First-principles data

## Na₂AgSrF₈ (P1̄)
r2SCAN results
average electron effective mass: 19.00 m_e

## ordered Rb₀.₅K₀.₅BF₄ (R3̄m)
r2SCAN results
average electron effective mass: 0.60 m_e